Computed values

tetragonal intermetallic HfCrAl6 [P4/mmm, No. 123], neutral vacancy on the Cr sublattice, 32-atom cell
functional: r2SCAN meta-GGA
mean density of states in a window of roughly ±0.4 eV centred on EF: 0.298 states/eV per atom
spin polarisation in the vicinity of the Fermi level: -18.54 %
net spin magnetic moment per cell: 5.452 μ_B
largest atomic spin magnetic moment: 2.755 μ_B

tetragonal hafnium germanide Hf2Ge [I4/mcm, No. 140], Na substitutional on Hf, 1 in 16
functional: MS0
mean density of states in a window of roughly ±0.4 eV centred on EF: 0.593 states/eV per atom